First-principles data

| crystal | symmetry | system | theory | remark | result |
|---|---|---|---|---|---|
| ($\bar{1}$11)-oriented monoclinic HfO$_{2}$ after surface hydroxylation (2.3 × 10¹⁴ terminal and 2.3 × 10¹⁴ bridging OH groups/cm²) | - | surface O atom (bonded to H and 2 Hf; 0.3 Å below the adsorbate-free surface's top heavy atom) beside the adsorbed product of the step O-H* + SiMe3(NMe2) → O-SiMe3* + HNMe2, coverage 0.76 per nm² | r2SCAN on r2SCAN+rVV10 geometries | the product may have lower forms | Bader charge of O (ground state) -1.32 e; Bader charge of O (with the core hole, counting its charge) -0.82 e |
| low quartz (silica) | - | $\mathrm{B_{Si}}$–$\mathrm{Na_{i}}$ pair, charge 0 | DFT-r2SCAN | - | Bader charge of O (one atom 3.3 Å from the defect's centre) -1.64 e; Bader charge of Si (one atom 3.3 Å from the defect's centre) 3.26 e; Bader charge of O (one atom 3.5 Å from the defect's centre) -1.64 e; Bader charge of Si (mean over 2 atoms 3.8 Å from the defect's centre) 3.25 e; Bader charge of Si (one atom 4.1 Å from the defect's centre) 3.25 e |
| corundum (alumina) | - | $\mathrm{Ru_{Al}}$ defect, charge -1 | DFT-r2SCAN | - | Bader charge of O (mean over 6 atoms 2.1 Å from the defect's centre) -1.55 e; Bader charge of Al (one atom 2.6 Å from the defect's centre) 2.51 e; Bader charge of Al (mean over 3 atoms 2.8 Å from the defect's centre) 2.51 e; Bader charge of O (mean over 3 atoms 3.3 Å from the defect's centre) -1.67 e; Bader charge of Al (mean over 3 atoms 3.3 Å from the defect's centre) 2.51 e; Bader charge of Al (mean over 2 atoms 3.6 Å from the defect's centre) 2.51 e |
| monoclinic ZrO2 | P21/c | interstitial O, charge +2 | DFT-r2SCAN | - | Bader charge of O (one atom 4.0 Å from the defect's centre) -1.34 e; Bader charge of O (one atom 4.1 Å from the defect's centre) -1.34 e |
| bare amorphous InGaZnO4 | - | surface O atom (bonded to Ga and 3 In; 2.9 Å below the adsorbate-free surface's top heavy atom) beside reacted HF (split into F (on In and Zn) and H (on O)), coverage 0.86 per nm² | r2SCAN on r2SCAN+rVV10 geometries | one small patch, and a learned potential made the glass; other products may be lower | Bader charge of O (ground state) -1.25 e; Bader charge of O (with the core hole, counting its charge) -0.80 e |
| Mo(110)/a-Al$_{2}$O$_{3}$/Mo(110) (+6.2 O/nm²) | - | O atom (bonded to 1 Si at 1.64 Å and 2 Al at 1.82 to 1.95 Å; bonded to the added Si; 3.9 Å into the amorphous Al2O3 from the electrode's outer plane) at Si on Al's site (2.9 Å into the amorphous Al2O3 from the electrode's outer plane) in a stack | DFT-r2SCAN | one small model of the interface; the stack has a lower, rebuilt form; includes a wider rearrangement of the stack | Bader charge of O (ground state) -1.72 e; gain of electrons on the atom with a core hole (in the bands within about 1 eV of the Fermi level) 0.00 |